zinc-blende InP (F-43m), P on In's site next to P on In's site, charge -1, spin 1/2, about C1 symmetry
functional: DD-PBE0 on HSE06 geometries
remark: this charge is never the stable one
net spin on all the In atoms: 0.23 electrons
net spin on all the P atoms: 0.77 electrons